First-principles data

| formula | symmetry | case | theory | result |
|---|---|---|---|---|
| Ca4SbPO | I4mm | holes | r2SCAN + SOC | (PF/τ)_max (300 K, abs(S) ≥ 100 μV/K) 4.8 ×10¹⁰ W/(m K² s); (PF/τ)_max (600 K, abs(S) ≥ 100 μV/K) 19 ×10¹⁰ W/(m K² s) |
| hematophanite (Pb4Fe3O8Cl) | - | - | r2SCAN+U | shortest Fe–O bond length 1.86 angstrom; shortest Pb–O bond length 2.41 angstrom; shortest Pb–Cl bond length 3.35 angstrom |